Cr5VO10 (P1)
functional: r2SCAN+U
calculated band gap: 0.00 eV

VSbO4Se (P2)
functional: r2SCAN+U+rVV10
formation energy: -1.72 eV per atom

VCr2C(023) surface (Cmcm), NM calculation
functional: r²SCAN
work function: 4.64 eV

K3CuSb2 (P2_1)
functional: r²SCAN
density: 3.37 g/cm³
energy above competing phases: 52 meV/atom
cohesive energy: 2.35 eV/atom

Ho2ScGe2 (P4/mbm)
functional: r²SCAN
volume: 22.4 Å³ per atom

TiP3N6 (C2/c)
functional: r2SCAN+rVV10
remark: the magnetic order is undecided
largest atomic moment: 0.65 μB
magnetisation: 0.10 T
lead of parallel spins over the best other order: 1 meV per magnetic atom

GaMo3N5 (P31m)
functional: r²SCAN
volume: 10.8 Å³ per atom

Zn2GaMoN4 (Pmn21)
functional: r²SCAN
shear modulus: 69 GPa
Young's modulus: 182 GPa